* monoclinic Rh6NiCu in C2/m, No. 12: LDA DOS within ~0.2 eV of E_F 1.385 states/eV per atom, near-E_F spin polarization -4.18 %, maximum local spin moment 0.398 μB
* Sb2O2Se in Immm, at 2 GPa: r2SCAN DOS within ~0.2 eV of E_F 0.058 states/eV per atom
* Hf2TaS2Se4 in P3m1: rev-vdW-DF2 DOS within ~0.2 eV of E_F 0.322 states/eV per atom
* rhombohedral AgInBi in R3m, No. 160: r2SCAN+rVV10 DOS within ~0.2 eV of E_F 0.363 states/eV per atom